DFT results

r2SCAN+rVV10 run on Hf₃AlN (001) (Cmcm) on top of Nb₄O₅ (201) (P4₂/nmc) finished: W_sep = 3.13 J/m2, d_min (film–substrate) = 1.82 Å, contact potential difference = 0.358 eV
r2SCAN+rVV10 run on Co₂MnSn (100) (Fm3̄m) on top of Co₂MnGa (100) (Fm3̄m), fit 3 finished: W_sep = 6.30 J/m2, d_min (film–substrate) = 2.36 Å, contact potential difference = -0.0568 eV
HSE06 + SOC run on Al₀.₉₃₇₅Ga₀.₀₆₂₅As₀.₈₇₅P₀.₁₂₅–In₀.₂₅Al₀.₇₅As₀.₇₅P₀.₂₅ heterointerface on GaAs(001) finished: conduction band offset ΔE_c (positive if lower in Al₀.₉₃₇₅Ga₀.₀₆₂₅As₀.₈₇₅P₀.₁₂₅) = 0.0767 eV, valence band offset ΔE_v (positive if lower in In₀.₂₅Al₀.₇₅As₀.₇₅P₀.₂₅) = -0.134 eV, theoretical energy gap of Al₀.₉₃₇₅Ga₀.₀₆₂₅As₀.₈₇₅P₀.₁₂₅ = 1.96 eV, theoretical energy gap of In₀.₂₅Al₀.₇₅As₀.₇₅P₀.₂₅ = 1.91 eV
HSE06 + SOC run on Si–Si₀.₈₇₅Ge₀.₀₆₂₅Sn₀.₀₆₂₅ heterointerface on Si(001) finished: conduction band offset ΔE_c (positive if lower in Si) = -0.00220 eV, valence band offset ΔE_v (positive if lower in Si₀.₈₇₅Ge₀.₀₆₂₅Sn₀.₀₆₂₅) = -0.299 eV, theoretical energy gap of Si = 1.12 eV, theoretical energy gap of Si₀.₈₇₅Ge₀.₀₆₂₅Sn₀.₀₆₂₅ = 0.822 eV
r2SCAN+rVV10 run on InTaO₄ (110) (P2/c) on top of Ca₂Al₂O₅ (010) (Ima2), fit 2 finished: W_sep = 1.89 J/m2, d_min (film–substrate) = 1.78 Å, interfacial dipole energy = -0.0334 eV
r2SCAN+rVV10 run on Te₂SO₇ (010) (Pmn2₁) on top of CaCd₂Sb₂ (101̄1) (P3̄m1) finished: W_sep = 0.306 J/m2, d_min (film–substrate) = 2.32 Å, interfacial dipole energy = 0.571 eV
r2SCAN meta-GGA run on GaFe₁₂Si₃ (R3̄m) finished: ρ = 7.52 g/cc, decomposition energy (negative if stable) = 33 meV/atom, cohesive energy E_c = 4.71 eV per atom, DOS at E_F = 0.71 per eV per atom
r2SCAN+rVV10 with HSE06 band edges run on TaB₂ (101̄2) (P6/mmm)/ZnIn₂Te₄ (100) (I4̄) interface (remark: this method failed a lab check: a barrier's change between two metals on one substrate) finished: φ_Bn = 1.13 eV, φ_Bp = 0.313 eV
r2SCAN+rVV10 run on Fm-3m Pt(100) on I4/mmm Ba2PbO4(001) finished: d_min (film–substrate) = 2.00 Å, interfacial dipole energy = 3.50 eV
r2SCAN+rVV10 with HSE06 band edges run on InP (110) (F4̄3m)/LiAlSi (110) (F4̄3m) heterostructure finished: valence band offset ΔE_v (positive if lower in LiAlSi) = -1.07 eV, conduction band offset ΔE_c (positive if lower in LiAlSi) = -0.152 eV
r2SCAN+rVV10 run on P-3m1 SrMg2N2(0001) on Pm-3m CsHgF3(100) finished: W_sep = 2.34 J/m2, d_min (film–substrate) = 1.85 Å, interfacial dipole energy = -1.27 eV
r2SCAN meta-GGA run on UNaN₂ (R3̄m) finished: maximum local magnetic moment = 0.94 μ_B, volume magnetization μ_0M = 0.00 T, magnetic energy difference ΔE = E_other − E_FM (lowest-energy other order) = -10 meV per magnetic atom
r2SCAN+rVV10 run on Zn (0001) (P6₃/mmc) on top of BN (0001) (P6₃/mmc) finished: d_min (film–substrate) = 3.44 Å, interfacial dipole energy = 0.501 eV
r2SCAN meta-GGA run on NaCa4B3N6 (Im-3m) finished: ρ = 2.65 g/cc, decomposition energy (negative if stable) = -17 meV/atom, cohesive energy E_c = 5.33 eV per atom
r2SCAN+rVV10 with HSE06 band edges run on InOCl/MoₓW₁₋ₓTe₂ (x = 0.5) van der Waals heterostructure (remark: this method failed a lab check: barrier for holes) finished: valence band offset ΔE_v (positive if lower in InOCl) = 3.77 eV
r2SCAN+rVV10 with HSE06 band edges run on P-3m1 HfS2(0001) on Pn-3m Cu2O(111) finished: valence band offset ΔE_v (positive if lower in Cu₂O) = -0.292 eV, conduction band offset ΔE_c (positive if lower in Cu₂O) = -0.398 eV
r2SCAN+rVV10 run on La₂BiO₂ (103) (I4/mmm) on top of Ru (0001) (P6₃/mmc) finished: W_sep = 2.12 J/m2, d_min (film–substrate) = 2.15 Å, contact potential difference = -1.67 eV
r2SCAN+rVV10 run on NaLuS₂ (0001) (R3̄m) on top of MoSe₂ (0001) (P6₃/mmc) finished: W_sep = 0.295 J/m2, d_min (film–substrate) = 2.83 Å, interfacial dipole energy = -1.23 eV
r2SCAN+rVV10 with HSE06 band edges run on Cmcm MgTi2O5(110) on Fm-3m SrSe(100) finished: valence band offset ΔE_v (positive if lower in SrSe) = -2.44 eV, conduction band offset ΔE_c (positive if lower in SrSe) = -0.931 eV
r2SCAN+rVV10 with HSE06 band edges run on monolayer SnO on NbS2 (remark: this method failed a lab check: a barrier's change between two contacts, against spectra) finished: φ_Bn = 3.21 eV, φ_Bp = 0.780 eV
r2SCAN+rVV10 with HSE06 band edges run on KLuS₂ (0001) (R3̄m)/GaAs (111)A (F4̄3m) heterostructure, fit 3 finished: valence band offset ΔE_v (positive if lower in GaAs) = 0.621 eV, conduction band offset ΔE_c (positive if lower in GaAs) = 2.60 eV
r2SCAN with HSE06 band edges run on HfC–InGaAs₂ (001) interface (remark: this method failed a lab check: a barrier's change between two contacts on one III–V crystal; this method failed a lab check: a barrier's change between two nitrides or other such compounds on Si or Ge) finished: φ_Bn = -0.461 eV, φ_Bp = 0.980 eV
r2SCAN+rVV10 run on Fd-3m PrMg2(110) on C2/m BiSe2(100) finished: d_min (film–substrate) = 2.50 Å
r2SCAN+rVV10 with HSE06 band edges run on P-3m1 CaO2H2(0001) on P-3m1 SrMg2Bi2(0001) finished: valence band offset ΔE_v (positive if lower in SrMg₂Bi₂) = -4.99 eV, conduction band offset ΔE_c (positive if lower in SrMg₂Bi₂) = 0.587 eV